First-principles data

Crystal	Symmetry	Case	Functional	Bond length N-Cu (at the defect) [Å]
wurtzite ZnO	P63mc	Cu on Zn's site next to N on O's site, charge -1, C3v symmetry	PBEsol at r²SCAN's lattice	1.880